## AsOF (Pna21), +3% uniaxial strain along [001], other dimensions held
rVV10 results
remark: doubtful: it relaxed to a cell whose proportions differ from the given one's by over 8%; without LO-TO splitting
maximum zone-center phonon frequency (no LO-TO splitting): 730 cm-1

## Pb2Ge2STe3 (R3m), +2.4% biaxial strain in the (0001) plane
DFT-PBEsol results
remark: without LO-TO splitting
maximum zone-center phonon frequency (no LO-TO splitting): 188 cm-1

## PbHg2ZnS4 (I-42m), on the lattice of CdHg2ZnS4
hybrid DFT (HSE06) results
remark: without LO-TO splitting
maximum zone-center phonon frequency (no LO-TO splitting): 334 cm-1

## VOs (Pm-3m)
DFT (r2SCAN) results
remark: without LO-TO splitting
maximum zone-center phonon frequency (no LO-TO splitting): 106 cm-1

## Au2CdSiTe4 (I-42m)
DFT (r2SCAN) results
remark: without LO-TO splitting
maximum zone-center phonon frequency (no LO-TO splitting): 330 cm-1

## LiTiPdGa (F-43m)
DFT-PBEsol results
remark: without LO-TO splitting
maximum zone-center phonon frequency (no LO-TO splitting): 426 cm-1

## In2Ga2N3Sb (R3m)
DFT-PBEsol results
remark: without LO-TO splitting
maximum zone-center phonon frequency (no LO-TO splitting): 603 cm-1

## AgCuCl6 (R-3)
SevenNet-l3i5 (machine-learned potential) results
remark: doubtful: it relaxed to a cell whose proportions differ from the given one's by over 8%; without LO-TO splitting
maximum zone-center phonon frequency (no LO-TO splitting): 263 cm-1